Calculated properties

optB88-vdW on rev-vdW-DF2 geometries predicts that an ordered monolayer of the thiol C12H10S (R-SH → RS* + H*, R = biphenyl-4-yl, H* on a surface anion) on clean anatase TiO2(101) surface (3.45 molecules/nm², 2 per cell) (remark: not checked against measurements; protons moved, so the layer isn't quite the equation's product) has a grafting energy per molecule from the vapour onto the ungrafted surface (favourable when negative) of -1.61 eV.
rev-vdW-DF2 gives an ordered monolayer of the alkyne C12H5F17 (Si-H* + R-C≡CH → Si-CH=CHR*, R = 1H,1H,2H,2H-perfluorodecyl) on Si(100)-(2×1), with one H on each dimer atom (3.38 molecules per nm², 2 per cell) (remark: not checked against measurements) a grafting energy per molecule from the vapour onto the ungrafted surface (favourable when negative) of -2.70 eV and a monolayer formation energy per unit area from the uncoated surface and the gas (negative if favourable) of -9.1 eV/nm².
optB88-vdW on rev-vdW-DF2 geometries predicts that an ordered monolayer of the phosphonic acid C8H19O3P (R-PO(OH)2 → RPO3H* + ½ H2, R = octyl) on adsorbate-free Co(0001) surface (4.76 molecules/nm², 1 per cell) (remark: not checked against measurements) has a grafting energy per molecule from the vapour onto the ungrafted surface (favourable when negative) of -2.69 eV.
rev-vdW-DF2 gives an ordered monolayer of the thiol C11H22S (R-SH → RS* + ½ H2, R = undec-10-enyl) on bare W(110) (4.04 molecules per nm², 2 per cell) (remark: not checked against measurements) a grafting energy per molecule from the vapour onto the ungrafted surface (favourable when negative) of -3.22 eV, a monolayer formation energy per unit area from the uncoated surface and the gas (negative if favourable) of -13.0 eV/nm² and a surface work function prior to functionalisation of 5.12 eV.
rev-vdW-DF2 predicts that an ordered monolayer of the amine C6H7N (R-NH2 → RNH2*, R = phenyl) on clean (0001) facet of α-phase Al2O3 (5.11 molecules/nm², 2 per cell) (remark: not checked against measurements) has a grafting energy per molecule from the vapour onto the ungrafted surface (favourable when negative) of -1.42 eV and a monolayer formation energy per unit area from the uncoated surface and the gas (negative if favourable) of -7.3 eV/nm².
BEEF-vdW on rev-vdW-DF2 geometries gives an ordered monolayer of the thiol C8H18S (R-SH → RS* + ½ H2, R = octyl) on adsorbate-free Pt(111) surface (5 molecules/nm², 1 per cell) (remark: not checked against measurements) a grafting energy per molecule from the vapour onto the ungrafted surface (favourable when negative) of -1.39 eV and a surface work function prior to functionalisation of 5.92 eV.
r²SCAN+rVV10 on rev-vdW-DF2 geometries predicts that an ordered monolayer of the thiol C18H38S (R-SH → RS* + ½ H2, R = octadecyl) on adsorbate-free Ag(111) surface (3.97 molecules/nm², 2 per cell) (remark: not checked against measurements; without the metal adatoms that real thiolates bind) has a grafting energy per molecule from the vapour onto the ungrafted surface (favourable when negative) of -2.36 eV.
optB88-vdW on rev-vdW-DF2 geometries predicts that an ordered monolayer of the phosphonic acid C6H6F9O3P (R-PO(OH)2 → RPO3H* + ½ H2, R = 1H,1H,2H,2H-perfluorohexyl) on adsorbate-free Cu(111) surface (2.6 molecules/nm², 1 per cell) (remark: not checked against measurements) has a grafting energy per molecule from the vapour onto the ungrafted surface (favourable when negative) of -1.68 eV.